Calculated properties

CoGa3/GaAs(100) contact by r²SCAN with HSE06 band edges (remark: this method failed its lab check) → electron barrier height 0.49 eV, hole barrier height 0.74 eV
crystalline Hf3NbN4 on amorphous HfSiO4 by r2SCAN (remark: a learned potential made the glass) → Φm,vac (separated metal slab) 4.587 eV, unrelaxed W_sep 0.865 J/m2
MoNi3 on Ge(110) by r2SCAN → interface energy 0.57 J/m2
Bi_Si at the MoSi2(110)/Si(111) interface, sheet concentration of 1.95×10¹⁴ atoms/cm² by HSE06 (remark: the contact is strongly strained; a lone dopant may differ; an idealized interface; the same calculation in r2SCAN failed its lab check) → dopant segregation energy (interface minus Si bulk) -1.08 eV, energy of segregation to the interface from within MoSi2 -3.84 eV, dopant energy difference (MoSi2 interior minus Si interior) 2.76 eV
CuS2(110) [Pa-3]/HgCdTe2(100) [P-4m2] [zincblende (110)] junction by r²SCAN+rVV10 → minimum atom–atom distance between film and substrate 2.46 Å, interfacial dipole 0.81 eV
NiAl(110) [Pm-3m]/CoSn2(101) [I4/mcm] junction by r²SCAN+rVV10 → ideal work of separation (W_sep) 1.97 J/m2, minimum atom–atom distance between film and substrate 2.39 Å, contact potential difference Φ(NiAl) − Φ(CoSn2) 0.50 eV
crystalline Ti–ZrO2 interface, interfacial oxygen 7 nm⁻² by r²SCAN with HSE06 band edges (remark: a learned potential made the glass; doubtful) → hole barrier height 4.14 eV
NiSi2(111) [Fm-3m]/Ca2SiO4(100) [Pnma] by r²SCAN+rVV10 with HSE06 band edges (remark: this method failed a lab check: a barrier's change between two metals on one substrate) → electron barrier height 1.85 eV, hole barrier height 4.08 eV
K2Pt(110) [Fm-3m]/Y2MoO6(010) [C2/c] junction by r²SCAN+rVV10 → ideal work of separation (W_sep) 0.76 J/m2, minimum atom–atom distance between film and substrate 2.52 Å, interfacial dipole -1.94 eV
ZnGeN2(100) [Pna21]/ScAlN2(010) [Pmc21] [wurtzite (10-10)] heterostructure by r²SCAN+rVV10 with HSE06 band edges → valence band step from ScAlN2 to ZnGeN2 0.60 eV, conduction band step from ScAlN2 to ZnGeN2 -0.34 eV
RuGa2(001) [Fddd]/KPrTe2(0001) [R-3m] heterostructure by r²SCAN+rVV10 with HSE06 band edges (remark: 4f levels left out) → valence band step from KPrTe2 to RuGa2 0.03 eV, conduction band step from KPrTe2 to RuGa2 -0.99 eV
NbS on β-Ga2O3(100) by r2SCAN → interface energy -0.50 J/m2
TaIr3/GaAs(110) contact by r²SCAN with HSE06 band edges (remark: this method failed its lab check) → electron barrier height 0.66 eV, hole barrier height 0.57 eV
HfO2(101) [P42/nmc]/Pt(111) [Fm-3m] junction, which rearranged by r²SCAN+rVV10 (remark: an idealized interface; this method failed its lab check) → inverse interface capacitance 1/Ci (ions frozen) 0.2 m²/F, additional equivalent oxide thickness (EOT) with clamped ions 0.1 Å
RhO2/BAs(110) contact by r2SCAN → interface energy -1.86 J/m2
Ta2Se3(10-1) [P21/m]/Mg2GeO4(110) [Fd-3m] junction by r²SCAN+rVV10 → minimum atom–atom distance between film and substrate 2.16 Å, interfacial dipole 0.80 eV
Pd(100)/1L-PtTe2 by r²SCAN+rVV10 → unrelaxed work of adhesion 2.103 J/m2, interlayer distance 2.194 Å, contact work function 5.171 eV, change in E_vac after adding the 2D layer -0.442 eV
Ni2Ge(100) [Pnma]/Cu(110) [Fm-3m] junction by r²SCAN+rVV10 → ideal work of separation (W_sep) 3.01 J/m2, minimum atom–atom distance between film and substrate 2.35 Å, contact potential difference Φ(Ni2Ge) − Φ(Cu) 0.30 eV
NbIr(101) [P4/mmm]/NaBiO3(0001) [R-3] junction by r²SCAN+rVV10 (remark: this method failed a lab check: work of separation) → ideal work of separation (W_sep) 4.97 J/m2
Sn(100) [I41/amd]/Gd2O3(110) [Ia-3] junction by r²SCAN+rVV10 (remark: this method failed a lab check: work of separation) → ideal work of separation (W_sep) 0.88 J/m2
NiSi/H-terminated diamond(111) contact by r2SCAN → interface energy 1.30 J/m2
WC(10-10) [P-6m2]/La2O2Se(01-11) [P-3m1] by r²SCAN+rVV10 with HSE06 band edges (remark: this method failed a lab check: a barrier's change between two metals on one substrate) → electron barrier height 1.73 eV, hole barrier height 1.53 eV
LaBi(100) [Fm-3m]/Y2GeO5(10-1) [C2/c] junction by r²SCAN+rVV10 (remark: this method failed a lab check: work of separation) → ideal work of separation (W_sep) 1.27 J/m2
Er3Si5/BAs(001) contact by r²SCAN with HSE06 band edges (remark: this method failed a lab check: a barrier's change between two contacts on one III–V crystal; this method failed a lab check: a barrier's change between two nitrides or other such compounds on Si or Ge; 4f levels left out) → electron barrier height 1.25 eV, hole barrier height 0.51 eV